First-principles data

Si-I, In–F complex (In<sub>Si</sub>–F<sub>i</sub>), charge 0, atom: F with 1 Si at 1.65 Å and 1 In at 2.16 Å, part of the defect by PBEsol ΔSCF on r2SCAN geometries (remark: such values missed their lab check, which had only other elements; one k-point can split like atoms by about 0.3 eV) -> F 1s core-level shift with respect to the fluorine interstitial in the +1 charge state -1.63 eV
a-Si<sub>3</sub>N<sub>4</sub> surface bearing 4.3 NH<sub>2</sub> groups and 4.3 NH groups per nm², reaction [C5HF6O2]* + HfCp(NMe2)3 → NMe2* + [C5HF6O2]Hf(C5H5)(NMe2)2 (HfCp(NMe2)3 = (cyclopentadienyl)tris(dimethylamido)hafnium) at a full inhibitor layer of hexafluoroacetylacetone (enol) (bound by Hhfac + NH2* → C5HO2F6* + NH3; 1.7 per nm²), A = 1.16 nm², P = 10 Pa by transition-state theory on rev-vdW-DF2//r2SCAN+rVV10 (remark: not checked against measurements; a higher saddle may lie on the way; its edge-sharing tetrahedra may be unusually reactive; one patch of a glass that a learned potential made; the slab has a lower form; with estimated vibrations) -> base-10 logarithm of the unimolecular rate constant from the adsorbed state in s⁻¹ at 250 °C -17.9
the reaction Mo(CO)6* + O* → Mo(CO)5* + CO2* on Mo(321) by harmonic transition-state theory on r2SCAN+rVV10//rev-vdW-DF2 (remark: the same calculation in rev-vdW-DF2 missed its lab check on barriers; a lower path, on which other bonds change too, may exist) -> common logarithm of the rate constant of the forward reaction in s⁻¹ per site, at 200 °C and unit coverages -11.7, common logarithm of the rate constant of the forward reaction in s⁻¹ per site, at 300 °C and unit coverages -7.4, common logarithm of the rate constant of the forward reaction in s⁻¹ per site, at 400 °C and unit coverages -4.5, base-10 logarithm of the per-site reverse rate constant in s⁻¹ at 300 °C and unit coverages -6.4
bare Cu(111), reaction HfCl4 → HfCl3* + Cl* at a full inhibitor layer of pivalic acid (bound by tBuCOOH → C5H9O2* + ½ H2; 3.4 per nm²), 1.48 nm² cell by rev-vdW-DF2//r2SCAN+rVV10 (remark: not checked against measurements; the inhibitors move aside, over an unknown barrier; the top may be a constrained point on the way into the layer) -> apparent barrier (transition state vs. separated reactants) 0.99 eV, ΔE‡ shift of the TS level by the inhibitor (inhibited − uninhibited, best site on each) 1.63 eV
two-atom system of uncharged Be and Cu in free space, lowest-lying state found, unrestricted orbitals by scalar-relativistic r2SCAN -> 2M_S at R = 0.1 Å 3, 2M_S at R = 0.125 Å 3, 2M_S at R = 0.15 Å 3, 2M_S at R = 0.2 Å 3, 2M_S at R = 0.25 Å 3, 2M_S at R = 0.3 Å 3
NiSi (space group Pnma), suspended (100)-oriented film, 0.77 nm in thickness,, 12-atomic-layer slab, Si-terminated on both sides, unrelaxed spacing of 0.87 Å to the subsurface Ni layer, ordered H adlayer of 5.4 atoms/nm² on the top surface by r2SCAN meta-GGA -> geometry-optimised interlayer separation (layers 1 and 2 from the top) 0.810 Å, geometry-optimised interlayer separation (layers 2 and 3 from the top) 0.067 Å, geometry-optimised interlayer separation (layers 3 and 4 from the top) 0.837 Å
Ti(NH)Cl<sub>4</sub>(ads) → TiCl<sub>4</sub>(ads) + NH(ads) on mixed-terminated (N/Ti) TiN(100) by harmonic transition-state theory on RPBE//rev-vdW-DF2 (remark: the barrier may be too low, as DFT didn't follow the whole path) -> log10 of the forward rate constant in s⁻¹ at 200 °C -9.2, log10 of the forward rate constant in s⁻¹ at 300 °C -5.4, log10 of the forward rate constant in s⁻¹ at 400 °C -2.7, base-10 logarithm of the per-site reverse rate constant in s⁻¹ at 300 °C and unit coverages -2.8
corundum-type Ga<sub>2</sub>O<sub>3</sub>, Mo dopant on a Ga site (Mo<sub>Ga</sub>), defect charge of +3 by HSE06 hybrid DFT -> on-site IFC of Mo (softest axis) 36.0 eV/Å², intermediate principal on-site spring constant k<sub>mid</sub> of molybdenum 45.1 eV/Å², largest eigenvalue of the on-site force-constant matrix of Mo 45.1 eV/Å²